With transition-state theory on HSE06-D3(BJ)//r2SCAN+rVV10 with a ωB97M-V cluster correction, we obtain for the reaction O-H* + InMe3 → O-InMe2* + CH4 (first ligand exchange) on OH- and H-passivated Si(100)-2×1 with one of each per dimer, lined up on opposite sides of the dimer row (1.18 nm² surface cell) (remark: r2SCAN+rVV10 missed its lab check on barriers) a base-10 log of the elementary-step rate constant, in s⁻¹, from the adsorbed initial state at 300 °C of 8.0 and a base-10 log of the elementary-step rate constant, in s⁻¹, from the adsorbed initial state at 400 °C of 8.9.